Computed values

According to transition-state theory on rev-vdW-DF2//r²SCAN+rVV10, the reaction Mo(PhEt)2 → C16H19Mo* + H* (by C-H scission; Mo(PhEt)2 = bis(ethylbenzene)molybdenum) at a full inhibitor layer of (dimethylamino)trimethylsilane (bound by SiMe3(NMe2) → SiC5H14N* + ½ H2; 2.0 per nm²), less one molecule per cell, on W (110), bare (supercell area 1.48 nm², p_gas = 10 Pa) (remark: not checked against measurements; with estimated vibrations) has an Arrhenius activation energy for reaction from the adsorbed state (250 °C) of 0.08 eV, a log10 of the rate constant from the adsorbed state in s⁻¹ at 250 °C of 12.3 and a lg(k_rev/s⁻¹), T = 250 °C of 4.3.
At the transition-state theory on r²SCAN+rVV10 level, the reaction Mo(NMe2)4 → C8H23MoN4* + H* (by C-H scission; Mo(NMe2)4 = tetrakis(dimethylamido)molybdenum) at a full inhibitor layer of acetylacetone (enol) (bound by Hacac → C5H7O2* + ½ H2; 3.3 per nm²), less one molecule per cell, on Mo (110), bare (supercell area 1.54 nm², p_gas = 10 Pa) (remark: not checked against measurements; an unconfirmed saddle; with estimated vibrations) shows an Arrhenius activation energy for reaction from the adsorbed state (250 °C) of 0.84 eV, a lg(A/s⁻¹) for the forward reaction of the adsorbed reactant, T = 250 °C of 9.4, a log10 of the rate constant from the adsorbed state in s⁻¹ at 250 °C of 1.3, a lg(k_rev/s⁻¹), T = 250 °C of 1.0 and a log10 of the reaction probability at 250 °C of -9.6.
According to transition-state theory on optB88-vdW//r²SCAN+rVV10, the reaction phenol → OPh* + H* (by O-H scission, opening one of the surface's Si-N bonds) on amorphous Si3N4 with 4.3 NH2 and 4.3 NH per nm² (1.16 nm² cell, gas at 10 Pa) (remark: r2SCAN+rVV10 missed its lab check on sticking probabilities; its edge-sharing tetrahedra may be unusually reactive; one patch of a glass that a learned potential made; the slab has a lower form) has an Arrhenius activation energy for reaction from the adsorbed state (250 °C) of 1.18 eV, a log10 of the rate constant from the adsorbed state in s⁻¹ at 250 °C of 1.3, a lg(k_rev/s⁻¹), T = 250 °C of -2.1 and a log10 of the site-normalised forward rate (s⁻¹) at 250 °C, reverse step neglected of -1.8.
According to transition-state theory on r²SCAN+rVV10, the reaction MoO2Cl2 → MoO2Cl2* (in which the surface's O-Si bond parts) at a full inhibitor layer of aniline (bound by aniline → C6H6N* + H*; 1.4 per nm²), less one molecule per cell, on dried amorphous SiO2 surface exposing strained Si sites (free OH density 1.4 nm⁻²) (supercell area 1.45 nm², p_gas = 10 Pa) (remark: not checked against measurements; an unconfirmed saddle; one patch of a glass that a learned potential made; the slab has a lower form; with estimated vibrations) has an Arrhenius activation energy for reaction from the adsorbed state (400 °C) of 0.42 eV, a lg(A/s⁻¹) for the forward reaction of the adsorbed reactant, T = 400 °C of 13.2, a log10 of the rate constant from the adsorbed state in s⁻¹ at 400 °C of 10.1, a lg(k_rev/s⁻¹), T = 400 °C of 0.5 and a log10 of the site-normalised forward rate (s⁻¹) at 400 °C, reverse step neglected of 2.3.